Crystal & Space group & System & Method & Remark & Result \\
\hline
barium difluoride (BaF$_{2}$) & Fm-3m & fluorite-type structure, in shear on (001) along [110], other stresses relaxed & DFT (r2SCAN) & - & normal strain ε$_{n}$ across the shear plane at γ = 1.4% 0.0 %; normal strain ε$_{n}$ across the shear plane at γ = 3.5% 0.0 %; normal strain ε$_{n}$ across the shear plane at γ = 7% 0.1 %; normal strain ε$_{n}$ across the shear plane at γ = 10.5% 0.2 %; normal strain ε$_{n}$ across the shear plane at γ = 14% 0.4 %; normal strain ε$_{n}$ across the shear plane at γ = 17.5% 0.7 % \\
copper dialuminide (CuAl$_{2}$) & I4/mcm & C16 structure, in shear on (110) along [001], other stresses relaxed & DFT (r2SCAN) & - & normal strain ε$_{n}$ across the shear plane at γ = 1.4% 0.0 %; normal strain ε$_{n}$ across the shear plane at γ = 3.5% 0.2 %; normal strain ε$_{n}$ across the shear plane at γ = 7% 0.8 %; normal strain ε$_{n}$ across the shear plane at γ = 10.5% 1.5 %; normal strain ε$_{n}$ across the shear plane at γ = 14% 2.1 %; normal strain ε$_{n}$ across the shear plane at γ = 17.5% 2.9 % \\
BeTe & F-43m & in shear on (111) along [-1-12], other stresses relaxed & DFT (r2SCAN) & - & normal strain ε$_{n}$ across the shear plane at γ = 1.4% 0.0 %; normal strain ε$_{n}$ across the shear plane at γ = 3.5% 0.0 %; normal strain ε$_{n}$ across the shear plane at γ = 7% 0.2 %; normal strain ε$_{n}$ across the shear plane at γ = 10.5% 0.5 %; normal strain ε$_{n}$ across the shear plane at γ = 14% 0.9 %; normal strain ε$_{n}$ across the shear plane at γ = 17.5% 1.5 % \\
germanium (Ge) & Fd-3m & ordered alloy with Pb substituting for 1 of 16 Ge atoms, neutral Ge15Pb cell of symmetry F-43m, in shear on (111) along [11-2], other stresses relaxed & DFT (r2SCAN) & - & normal strain ε$_{n}$ across the shear plane at γ = 1.4% 0.0 %; normal strain ε$_{n}$ across the shear plane at γ = 3.5% 0.0 %; normal strain ε$_{n}$ across the shear plane at γ = 7% 0.1 %; normal strain ε$_{n}$ across the shear plane at γ = 10.5% 0.3 %; normal strain ε$_{n}$ across the shear plane at γ = 14% 0.4 %; normal strain ε$_{n}$ across the shear plane at γ = 17.5% 0.4 % \\
gallium(III) arsenide (GaAs) & F-43m & ordered alloy with Ge substituting for 1 of 8 Ga atoms, neutral Ga7GeAs8 cell of symmetry F-43m, in shear on (111) along [11-2], other stresses relaxed & DFT (r2SCAN) & - & normal strain ε$_{n}$ across the shear plane at γ = 21% 0.6 %; normal strain ε$_{n}$ across the shear plane at γ = 24.5% 0.4 %; normal strain ε$_{n}$ across the shear plane at γ = 28% 0.2 %; normal strain ε$_{n}$ across the shear plane at γ = 31.5% -0.2 %; normal strain ε$_{n}$ across the shear plane at γ = 35% -0.5 %; normal strain ε$_{n}$ across the shear plane at γ = 38.5% -0.9 % \\
ZnO & P63mc & wurtzite structure, in biaxial tension in (11-20), equal strains in the plane, free along its normal & DFT (r2SCAN) & - & through-thickness strain at 15% equibiaxial strain -7.2 %; through-thickness strain at 16% equibiaxial strain -7.7 % \\
rhodium monosilicide (RhSi) & P2$_{1}$3 & B20 structure, in shear on (001) along [010], other stresses relaxed & DFT (r2SCAN) & - & normal strain ε$_{n}$ across the shear plane at γ = 15.7% 2.4 %; normal strain ε$_{n}$ across the shear plane at γ = 17.5% 2.9 %; normal strain ε$_{n}$ across the shear plane at γ = 21% 4.3 % \\
cobalt monoaluminide (CoAl) & Pm-3m & in biaxial tension in (111), equal strains in the plane, free along its normal & DFT (r2SCAN) & run without spin, though a magnetic state lies lower at the highest stress & through-thickness strain at 12% equibiaxial strain -3.1 %; through-thickness strain at 14% equibiaxial strain -3.3 %; through-thickness strain at 16% equibiaxial strain -3.7 %; through-thickness strain at 18% equibiaxial strain -3.9 %; through-thickness strain at 20% equibiaxial strain -4.1 %; through-thickness strain at 22% equibiaxial strain -4.2 % \\
cadmium(II) sulfide (CdS) & P6$_{3}$mc & wurtzite structure, in shear on (10-10) along [-12-10], other stresses relaxed & DFT (r2SCAN) & - & normal strain ε$_{n}$ across the shear plane at γ = 21% 2.3 %; normal strain ε$_{n}$ across the shear plane at γ = 24.5% 2.7 %; normal strain ε$_{n}$ across the shear plane at γ = 26.3% 2.9 %; normal strain ε$_{n}$ across the shear plane at γ = 28% 3.1 %; normal strain ε$_{n}$ across the shear plane at γ = 29.8% 3.2 %; normal strain ε$_{n}$ across the shear plane at γ = 31.5% 3.4 % \\
Cu-Sn compound Cu$_{6}$Sn$_{5}$ & C2/c & η′-phase structure, axes b < c < a, β = 98°, in shear on (100) along [010], other stresses relaxed & DFT (r2SCAN) & - & normal strain ε$_{n}$ across the shear plane at γ = 19% 1.9 %; normal strain ε$_{n}$ across the shear plane at γ = 21% 2.4 %; normal strain ε$_{n}$ across the shear plane at γ = 24.5% 4.8 % \\
Ag & Fm-3m & in shear on (111) along [1-10], other stresses relaxed & DFT (r2SCAN) & - & normal strain ε$_{n}$ across the shear plane at γ = 17.5% 0.9 % \\
NiAl & Pm-3m & under a constant hydrostatic pressure of 4 GPa, in shear on (110) along [001], other stresses relaxed, stress and strain counted from the hydrostatic state & DFT (r2SCAN) & - & normal strain ε$_{n}$ across the shear plane at γ = 1.4% 0.0 %; normal strain ε$_{n}$ across the shear plane at γ = 3.5% 0.2 %; normal strain ε$_{n}$ across the shear plane at γ = 7% 0.9 %; normal strain ε$_{n}$ across the shear plane at γ = 10.5% 1.9 %; normal strain ε$_{n}$ across the shear plane at γ = 14% 3.2 %; normal strain ε$_{n}$ across the shear plane at γ = 17.5% 4.7 % \\
tungsten monocarbide (WC) & P-6m2 & WC-type structure, under a constant hydrostatic pressure of 8 GPa, in shear on (0001) along [1-100], other stresses relaxed, stress and strain counted from the hydrostatic state & DFT (r2SCAN) & - & normal strain ε$_{n}$ across the shear plane at γ = 15.7% 0.8 %; normal strain ε$_{n}$ across the shear plane at γ = 17.5% 1.0 %; normal strain ε$_{n}$ across the shear plane at γ = 21% 1.2 % \\
Ni & Fm-3m & in shear on (001) along [110], other stresses relaxed & DFT-PBEsol & - & normal strain ε$_{n}$ across the shear plane at γ = 1.4% 0.1 %; normal strain ε$_{n}$ across the shear plane at γ = 3.5% 0.3 %; normal strain ε$_{n}$ across the shear plane at γ = 7% 1.1 %; normal strain ε$_{n}$ across the shear plane at γ = 10.5% 2.3 %; normal strain ε$_{n}$ across the shear plane at γ = 14% 3.7 % \\